DFT results

m-HfO2(-111) with 2.3 terminal and 2.3 bridging OH nm⁻², after Br substitution of 1.5 OH nm⁻², reaction OH(surface) + HBr(g) → Br(surface) + H2O(g), 1.31 nm² surface cell; r2SCAN+rVV10 (remark: not checked against measurements); average ΔE of reaction over the coverage range from zero to the present coverage: -0.65 eV; mean differential reaction energy over the coverage step from 0.8 per nm² to this coverage: -0.63 eV
Cu(111) surface carrying 13.7 adsorbed chlorine atoms per nm², with no termination before adsorption, reaction HCl(g) → Cl(surface) + 1/2 H2(g), 0.66 nm² surface cell; rev-vdW-DF2//r2SCAN+rVV10 (remark: r2SCAN+rVV10 missed its lab check; a rebuilt layer, which a real surface needn't reach); average ΔE of reaction over the coverage range from zero to the present coverage: -0.54 eV
α-cristobalite SiO2(101) with 4.9 F per nm², after replacing 3.7 O per nm² by 2 F each, reaction O(surface) + 2 HF(g) → 2 F(surface) + H2O(g), 1.63 nm² cell; RPBE//r2SCAN+rVV10 (remark: not checked against measurements); average ΔE of reaction over the coverage range from zero to the present coverage: -0.63 eV; mean differential reaction energy over the coverage step from 2.5 per nm² to this coverage: -0.48 eV
Mo(110) surface carrying 21.5 adsorbed fluorine atoms per nm², with no termination before adsorption, reaction HF(g) → F(surface) + 1/2 H2(g), 0.84 nm² surface cell; rev-vdW-DF2//r2SCAN+rVV10 (remark: r2SCAN+rVV10 missed its lab check; a rebuilt layer, which a real surface needn't reach); average ΔE of reaction over the coverage range from zero to the present coverage: -0.87 eV